Calculations on neutral V(Se) in tetragonal bismuth copper oxyselenide (space group P4/nmm, #129) (Se-rich) with DFT-r2SCAN yield a formation energy of 2.60 eV. Calculations on neutral V(W) in tetragonal W3Si4 (space group I4/mmm, #139) (site 4e at 0 0 0.29, W-rich) with DFT-r2SCAN yield a formation energy of 3.40 eV. With DFT-r2SCAN, we obtain for neutral V(Mg) in hexagonal Mg2PtSi (space group P6_3/mmc, #194) (Mg-rich) a formation energy of -0.56 eV. With DFT-r2SCAN, we obtain for neutral V(Al) in α-TmAlB4 (Al-rich) a formation energy of 0.95 eV.